DFT results

Within ωB97M-V/C-PCM//B3LYP-D4, Ga–N bond cleavage in Ga(OH)2(H2O)-NHGa(OH)2(H2O) (GaN cluster model) by two HF molecules in aqueous solution (1 M pre-complexed etchant, +3 explicit H2O, new metal-ligand bond forms first) (remark: this method missed its lab check; includes the metal's uptake of water; the metal may hold too few waters; forms with a further bridge, which can be much lower, were left out) is found to have a relative Gibbs energy of the pre-reactive complex (25 °C, separated reactants as zero) of -15.7 kJ/mol, a G_rel of the Ga–F bond-forming, H-transfer transition state TS1 (25 °C, zero at separated reactants) of -8.0 kJ/mol, a free energy of intermediate 1 (bond not yet cleaved, new ligand other than water bound to the metal) at 25 °C with respect to the separated reactants of -34.4 kJ/mol, a G_rel(TS2) at 25 °C (Ga–F bond making, isolated reactants = 0) of -14.4 kJ/mol, a ΔG of the second intermediate vs. separated reactants (bond intact, new ligand other than H2O on the metal, 25 °C) of -71.1 kJ/mol and a ΔG(separated reactants → product complex) at 25 °C of -75.6 kJ/mol.

Within HSE06-D3(BJ)//r²SCAN+rVV10, the reaction O-H* + MoCl5 → O-MoCl4* + HCl at a full inhibitor layer of trimethoxy(phenyl)silane (bound by SiPh(OMe)3 + H* → SiC8H11O2* + CH4O; 2.1 per nm²), less one molecule per cell, on amorphous SiO2 with 4.1 OH per nm² (1.45 nm² cell) (remark: not checked against measurements; one patch of a glass that a learned potential made; the reference layer relaxed to a lower form; the slab has a lower form) is found to have a TS energy relative to separated reactants of -0.03 eV, an activation barrier from the adsorbed state of 1.30 eV, a change in transition-state energy on inhibition, inhibited minus uninhibited, most favourable site on each surface of 0.48 eV, an E(adsorbed products) − E(separated reactants) of -1.02 eV and a reaction energy including product desorption, relative to the separated reactants of -0.66 eV.

Within r2SCAN meta-GGA, the (0001) I1 intrinsic stacking fault in InN (indium nitride) (P6_3mc, no. 186) (3% tensile strain normal to the plane, including the work done against the constant normal stress) is found to have a normal displacement across the fault (positive for expansion) of 0.013 Å and a change in electron potential energy across the fault in the direction of the cation face of -0.070 eV.

An oxygen divacancy in beta-Ga2O3 (on O bonded to 3 Ga at 1.91 Å on average and O bonded to 4 Ga at 2.01 Å on average, magnetization 1 μB per cell at charge +3 and 0 μB per cell at charge +2, not the lowest-energy form at charge +2) was studied in HISS (remark: one charge is never the lowest (negative U); the pair isn't bound at some charges; the host also self-traps holes; such values missed their lab check), where its PL band width W(0 K) for hole capture by the +2 state equals 0.47 eV.

An O atom (bonded to 3 Ga at 1.87 to 1.98 Å) in InGaZnO4 with an amorphous structure (defect-free quenched configuration #8) was studied in LAK on r²SCAN geometries (remark: such values missed their lab check; a learned potential made the glass), where its NQCC C_Q for ¹⁷O equals 3.03 MHz.

Within B3LYP-D4/C-PCM, the fourth transition state in the aqueous cleavage of the Si-N bond of Si(NH2)2-NH in the ring Si(NH2)2NH(SiH2NH)2 (a cluster model of silicon nitride) by water (helped by H3PO4) (3 further explicit waters, etchant at 1 mol/L, associative path; at this point: H transfer) is found to have a Si(central)–N(leaving) bond length of 1.969 Å and an imag. freq. (abs. value) of 949 1/cm.

Within HSE06 on r²SCAN geometries, an In atom (with a share of the trapped electrons; neighbours O at 2.15, 2.23, 2.31, 2.48, 2.56 and 2.58 Å; nearest metal In at 2.87 Å; 3.04 Å from the defect) at interstitial H (charge -1; as a hydroxyl; nearest metals In at 2.7 Å, In at 2.7 Å, Ga at 2.9 Å, In at 3.0 Å and In at 3.0 Å) in amorphous In-Ga oxide (In:Ga = 1:1) (remark: such values missed their lab check, which had only other elements; a learned potential made the glass; metals trap two of the electrons, and in HSE06 such forms are almost never as stable as charge +1) is found to have a ¹¹⁵In quadrupole coupling C_Q (eQV_zz/h) of -338 MHz and an electric-field-gradient (EFG) asymmetry η of 0.33.

S atom adsorbed on an otherwise clean α-Al2O3(0001) slab (adsorbate density 0.73 nm^-2) was studied in r²SCAN+rVV10, where its net QTAIM charge of the adsorbate equals -0.31 e, its VL shift upon adsorption equals 0.13 eV and its size of the Hirshfeld-partitioned spin moment on the adsorbed species equals 0.00 μ_B.

The reaction [C5H7O2]* + AlMe2(OiPr) → Me* + [C5H7O2]AlMe(OiPr)* (AlMe2(OiPr) = isopropoxodimethylaluminium) at a full inhibitor layer of acetylacetone (enol) (bound by Hacac → C5H7O2* + ½ H2; 2.7 per nm²) on bare Cu(111) (1.48 nm² cell, gas at 10 Pa) was studied in transition-state theory on r²SCAN+rVV10 (remark: not checked against measurements; a product has no bond to the surface, and might desorb; from a constrained structure, not a true saddle; with estimated vibrations), where its base-10 logarithm of the reverse rate coefficient in s⁻¹ at 250 °C equals 1.4.

Within HSE06 hybrid DFT, indium at a substitutional site complexed with zinc at a substitutional site in c-Si (charge 0, spin 1/2, about Cs symmetry, nucleus: Si with 3 Si at 2.32 to 2.36 Å and 1 In at 2.54 Å, 4.56 Å from the atom with the most spin, mean of 2 alike) (remark: the cell is far too small for this state; the isotropic part lacks core polarization) is found to have a ²⁹Si a_iso of -7.34 MHz and a ²⁹Si anisotropic HFCC A_aniso (A∥ = A_iso + 2A_aniso) of -6.18 MHz.

gaseous CoH(CO)⁺ (cation of: carbonylhydridocobalt) was studied in ωB97M-V//ωB97X-D3(BJ) (remark: a ground state's spin is unsure), where its GS spin multiplicity equals 4.

N on P's site in zinc-blende InP (F-43m) (neutral, 1e20 defects/cm³) was studied in PBEsol (partly with r²SCAN force constants) + T-matrix and Boltzmann transport (remark: the same calculation in r2SCAN missed its lab check), where its loss of lattice thermal conductivity (LTC) at 300 K equals 35 % and its increase in inverse thermal conductivity at 300 K equals 10 m K/kW.

Within ωB97M-V//ωB97X-D3(BJ), the dissociation of an isolated CoOBr molecule into CoBr and O⁻ upon capture of a free electron (remark: not checked against measurements; unsure, as CCSD(T) disagrees) is found to have a thermodynamic energy threshold E_thr at 0 K of 2.32 eV.

Within r2SCAN meta-GGA, germanium replacing gallium complexed with hydrogen in an interstitial position in α-GaN (charge 0, atom: N with 4 Ga at 1.93 to 1.96 Å, 2.4 Å from the defect) is found to have a N Bader charge q (ground state) of -1.61 e and a shift in the QTAIM atomic charge of N from its value in the defect-free crystal of 0.00 e.

Be/Hf co-substituted wurtzite AlN with cation-site fractions of 4.17% Be and 4.17% Hf (relaxed lattice parameters and positions (zero stress), one Al44Be2Hf2N48 SQS, no configurational averaging) was studied in HSE06 hybrid DFT, where its ε⊥(0) relative to c at fixed strain equals 8.16 and its static dielectric tensor component ε33 at fixed strain equals 9.85.

The intrinsic stacking fault on (111) in AlP (F-43m) (repeated every 44 Å) was studied in TASK on r²SCAN geometries (remark: not checked against measurements; a shift away from the gap comes only from the repetition), where its computed bandgap narrowing equals -0.018 eV, its valence band maximum relative to that of the perfect crystal equals 0.024 eV and its conduction band offset relative to the perfect crystal (positive upward) equals 0.042 eV.

Within scalar-relativistic LDA, an isolated pair of neutral Tc and Tl atoms (lowest electronic state found, head-on collision, by centre-of-mass energy) (remark: not checked against measurements; lacks spin-orbit coupling, which matters here) is found to have a closest-approach distance at 1 eV of 2.015 Å, a closest-approach distance at 3 eV of 1.928 Å, a closest-approach distance at 10 eV of 1.755 Å, a closest-approach distance at 30 eV of 1.523 Å and a closest-approach distance at 100 eV of 1.238 Å.

Within r²SCAN+rVV10, zinc-doped ZrO2 in the polar Pca2_1 phase, Zn on 3.12% of cation sites with compensating V_O on 1.56% of O sites ((111) thin film under -2% biaxial strain, one quasirandom Zr31ZnO63 supercell) (remark: not checked against measurements) is found to have an εr^S (static, mean) of 24.4, a clamped out-of-plane dielectric constant of the film (static) of 25.6, an average high-frequency dielectric constant ε∞ of 5.02, a clamped static relative permittivity along a (long axis) of 20.3, a clamped static relative permittivity along b of 24.7 and an εc at fixed strain (static, polar axis) of 28.1.

Within r2SCAN meta-GGA, Fe on Al's site in Al3Sc (Pm-3m) (remark: not checked against measurements) is found to have a Fe impurity formation energy, referenced to bulk Fe and bulk Al of 0.48 eV.

An O atom (neighbours Zn at 1.83 Å (which has 3 O), Ga at 1.85 Å (4 O), Zn at 1.95 Å (5 O); 3.45 Å from the defect) at an O vacancy holding one H (charge -1; as H on metal; the missing O was bonded to 1 Ga and 2 Zn; nearest metals Ga at 1.8 Å, Zn at 2.0 Å, Zn at 2.6 Å, Zn at 3.2 Å and Zn at 3.7 Å) in amorphous 1:1:2 indium-gallium-zinc oxide was studied in HSE06 ΔSCF on r²SCAN geometries (remark: not checked against measurements; a learned potential made the glass; it may ionize in a larger cell; metals trap two of the electrons, and in HSE06 such forms are almost never as stable as charge +1; includes a lasting rearrangement of the glass; without the cell's charged background, about 0.2 eV higher per unit of positive charge), where its oxygen 1s core-level binding energy minus its mean value in the film without defects equals -0.08 eV.

thermal ALD of PtSi on Si-terminated PtSi(011) (axes b < a < c) from Pt(acac)2, then SiH4, then H2 (doses: 10 Pa for 2 s then 100 Pa for 10 s then 100 Pa for 10 s, with 5 s purges, acac: acetylacetonate) was studied in a mean-field microkinetic model on RPBE//rev-vdW-DF2 (worse than guessing on published processes) (remark: this model missed its lab check; the model has no sink for the precursor's carbon, so any that stays limits growth; saturation is unsure, as dense layers rebuild the surface; no growth of PtSi; that may be false, as this functional puts deposition too far uphill), where its net areal density of Pt atoms added per cycle at 400 °C equals 0.00 atoms/nm² and its net areal density of Si atoms added per cycle at 400 °C equals 0.00 atoms/nm².

Within r²SCAN+rVV10, the reaction Al(NMe2)2* + F* + HNMe2(g) → Al(NMe2)3* + HF(g) at the added Al atom (originally bonded to 5 F) on α-AlF3(01-12) plus one AlF3 unit (1.92 nm² surface cell) (remark: not checked against measurements) is found to have a reaction energy ΔE for taking up the ligand of 1.33 eV.

Ni(acac)2 adsorbed on Si-terminated NiSi2(111) (acac: acetylacetonate) was studied in r²SCAN+rVV10//rev-vdW-DF2 (remark: the same calculation in rev-vdW-DF2 missed its lab check), where its energy of adsorption (negative = exothermic) equals -2.41 eV and its formation energy relative to Ni(s), CH4(g), H2O(g) and H2(g) equals 10.00 eV.

Si0.5Ge0.5(100)-(2×1), with one H on each dimer atom, after adsorbing 1.6 O per nm² (1.23 nm² cell) was studied in r²SCAN+rVV10 (remark: a rebuilt layer, which a real surface needn't reach; one random arrangement of the alloy), where its broken backbonds per supercell equals 2.

A germanium vacancy complexed with oxygen in an interstitial position in diamond-cubic Ge (Fd-3m, no. 227) (ground-state configuration in each charge state) was studied in HSE06 hybrid DFT, where its lowest principal value of the elastic dipole tensor for q = -2, EF = E_VBM (positive = expansive) equals -14.1 eV, its intermediate principal value of the elastic dipole tensor (positive = expansive) for charge state -2, Fermi level at the VBM equals 0.9 eV and its highest elastic dipole principal value for the defect with charge -2, Fermi level at the top of the valence band (expansion positive) equals 2.4 eV.

Within r2SCAN meta-GGA, Ta (Im-3m, no. 229) (under [110] uniaxial tensile stress) is found to have an initial modulus of elasticity of 180 GPa.

the gas-phase oxidative addition Rh(MeCp) + HI → RhH(MeCp)I was studied in ωB97X-D3(BJ), where its I···H distance for the cleaved bond in the product equals 2.86 Å, its Mayer bond order of the broken I-H bond in the product equals 0.03, its newly formed Rh–I bond distance in the product equals 2.54 Å, its Mayer bond order of the new Rh-I bond in the product equals 0.97, its newly formed Rh–H bond distance in the product equals 1.56 Å and its Mayer bond order of the new Rh-H bond in the product equals 0.89.

Within r²SCAN ΔSCF on r²SCAN+rVV10 geometries, a C atom (bonded to 4 C) of intact adsorbed tBuCOOH on am-HfO2 with a surface OH concentration of 6.7 per nm² (0.84 nm⁻² coverage) (remark: not checked against measurements; one small patch, and a learned potential made the glass; at best metastable, as a reacted form is lower) is found to have a core-level C 1s binding-energy shift (relative to C bonded to 4 C in gaseous tBuCOOH) of -0.76 eV, an initial-state part of the C 1s shift (relative to C bonded to 4 C in gaseous tBuCOOH) of 0.28 eV and a final-state (screening) part of the C 1s shift (relative to C bonded to 4 C in gaseous tBuCOOH) of -1.04 eV.

gaseous COCl2 (name: carbonyl chloride) was studied in binary-encounter-Bethe (BEB) theory on Hartree-Fock orbitals with an ωB97M-V threshold, where its maximum total electron-impact ionization cross section equals 8.35 Å².

Within HSE06+rVV10 on r²SCAN+rVV10 geometries, Li adatom on a free-standing 1H-WSe2 monolayer containing a single top-layer Se vacancy (remark: not checked against measurements; the path crosses beside the opening) is found to have an activation energy for passing through the sheet from above, starting from the landing site of 3.82 eV and a through-sheet diffusion barrier from below, starting at the landing site of 3.34 eV.

A surface Ru atom (bonded to H, 6 Al and 4 Ru; 0.1 Å above the adsorbate-free surface's top heavy atom) beside reacted EtSH (split into C2H5S (on Ru) and H (on Ru)) on clean (110)-oriented RuAl surface (1.00 nm⁻² coverage) was studied in RPBE ΔSCF on r²SCAN+rVV10 geometries (remark: its lab check passed, but had no case like this; other products may be lower), where its XPS chemical shift of Ru 3d5/2 from the substrate component equals -0.06 eV.

gaseous BeF2 (name: beryllium difluoride) was studied in r²SCAN-D4//ωB97X-D3(BJ) (remark: not checked against measurements), where its first vertical ionization energy equals 14.40 eV and its IE_ad equals 14.30 eV.